First-principles data

Compound, System, Method, Remark, Result
the aqueous cleavage of the B-O bond of B(OH)F-OSi(OH)3 (a cluster model of borosilicate glass) by two HF, "3 further explicit waters, etchant at 1 mol/L, its parts already together, associative path", ωB97M-V/SMD//B3LYP-D4, "this method missed its lab check; no saddle was found, so a constrained structure stands in for it", "electronic energy of transition state 2, where the boron–oxygen bond breaks and 3 hydrogen transfers occur, relative to infinitely separated reactants -25.4 kJ/mol"
aqueous cleavage of the Ti-N bond of Ti(OOH)(OH)2-NHTi(OH)3 (a cluster model of titanium nitride in peroxide) by HCl, "3 further explicit waters, etchant at 1 mol/L, its parts already together, a path on which the metal first binds the new group", ωB97M-V/SMD//B3LYP-D4, "this method missed its lab check; no saddle was found, so a constrained structure stands in for it; includes the metal's uptake of water; the metal may hold too few waters; forms with a further bridge, which can be much lower, were left out", "relative electronic energy of TS2 (Ti-N scission, separated reactants as zero) -64.1 kJ/mol"
the aqueous cleavage of the Si-Si bond of SiH2-SiH2 in the ring SiH2(SiH2)5 (a cluster model of amorphous silicon) by HF2⁻, "3 further explicit waters, etchant at 1 mol/L, associative path", ωB97M-V/SMD//B3LYP-D4, "this method missed its lab check; no saddle was found, so a constrained structure stands in for it", "ΔE_el(TS2, Si–Si cleavage) vs. separated reactants 32.9 kJ/mol"